{"formula": "TmPtSn", "sg": "P-62m", "xc": "r²SCAN", "V_zz(Sn) [×10²¹ V/m²]": 7.75, "EFG asymmetry parameter η at the Sn site": 0.68}
{"formula": "TiFe4Al8", "sg": "I4/mmm", "xc": "r²SCAN", "V_zz(Ti) [×10²¹ V/m²]": -0.02, "V_zz(Fe) [×10²¹ V/m²]": -3.15, "EFG asymmetry parameter η at the Fe site": 0.52}
{"formula": "Cs2KTlBi2", "sg": "Ibam", "xc": "r2SCAN+rVV10", "V_zz(Cs) [×10²¹ V/m²]": -6.54, "EFG asymmetry parameter η at the Cs site": 0.22, "magnitude of e²qQ/h at the Cs site [MHz]": 0.543, "highest zero-field quadrupole resonance frequency of the Cs nuclei [MHz]": 0.116, "V_zz(K) [×10²¹ V/m²]": 1.81, "EFG asymmetry parameter η at the K site": 0.42}
{"formula": "Fr3Rb(TeO3)2", "sg": "P-3m1", "xc": "r2SCAN+rVV10", "V_zz(O) [×10²¹ V/m²]": 10.6, "EFG asymmetry parameter η at the O site": 0.15, "magnitude of e²qQ/h at the O site [MHz]": 6.56, "highest zero-field quadrupole resonance frequency of the O nuclei [MHz]": 1.96}